Crystal & Case & Theory & Remark & Result \\
\hline
gaseous NbCl5 & - & PBE0-D3(BJ) & - & dipole moment μ 0.01 D; HOMO energy (E_HOMO) -9.15 eV; calculated frontier orbital energy gap 4.86 eV; zero-point vibrational energy 17.7 kJ mol⁻¹; standard entropy S° at 298 K 394 J/(mol K) \\
Si-O bond-breaking step in the wet etch of Si(OSiH3)2(CH3)-OSiH3 (cluster model of an organosilicate low-k dielectric) by aqueous OH⁻ with N(CH3)4⁺ & associative reaction path, 1 M etchant as a preformed complex, 3 added explicit waters & PBE0-D3(BJ)/SMD//B3LYP-D4 & this method missed its lab check; the change with temperature is unreliable & log10 k (Eyring, per bond, k in s⁻¹, 80 °C, 1 M preassociated etchant) 2.2 \\
wurtzite GaN with Sc on 16.7% of the cation sites & stress-free, one quasi-random Ga40Sc8N48 cell, lowest unconstrained path found for polarization reversal in 48 formula units & DFT-r2SCAN & not checked against measurements & ferroelectric switching barrier 97.8 meV per formula unit \\
gaseous Co(CO)3(NO)⁺ & doublet, cation of: tricarbonyl(nitrosyl)cobalt & ωB97X-D3(BJ) & - & largest ∠C–Co–N 126 degrees \\
amorphous In-Ga-Zn oxide (In:Ga:Zn = 1:3:2) & Ga atom (bonded to 4 O; 3.45 Å from the defect) at interstitial H (charge -1; as a hydroxyl; nearest metals Zn at 2.4 Å, Zn at 2.5 Å, Ga at 2.5 Å, Zn at 2.8 Å and In at 3.1 Å) & LAK on r²SCAN geometries & such values missed their lab check; a learned potential made the glass; metals trap two of the electrons, and in HSE06 such forms are almost never as stable as charge +1; includes a lasting rearrangement of the glass & ⁷¹Ga NMR quadrupolar coupling parameter C_Q -21.0 MHz \\
reaction of [Au(NH3)3(H2O)]³⁺ with NH3 in water to yield [Au(NH3)4]³⁺ and H2O & - & PBE0-D3(BJ)/SMD//B3LYP-D4 with 12 explicit outer waters & the same calculation in ωB97M-V/SMD missed its lab check; the method's mean absolute error on like measurements is 2.2 log units & base-10 logarithm of the binding constant K at 25 °C 8.6 \\
wurtzite gallium mononitride & scandium–hydrogen complex (Sc_Ga–H_i), defect charge -1, Cs point symmetry & HSE06 at r²SCAN's lattice & - & average distance between the defect H atom and 2 neighboring Ga atoms 1.866 Å \\
gas-phase dissociative ionization e⁻ + YMe2(OH) → YMe(OH)⁺ + CH3 + 2 e⁻ & - & CCSD(T)//ωB97X-D3(BJ) & not checked against measurements & thermochemical threshold E_th(0 K) 8.51 eV \\